Simulation summary

compound, symmetry, functional, remark, mixing energy relative to Hf2Zr2N and Ti2Zr2N in the P4/mmm structure [meV per atom]
HfTiZr2N, Pmmm, optB86b-vdW, doubtful: it includes the strain energy of another functional's geometry, -2.522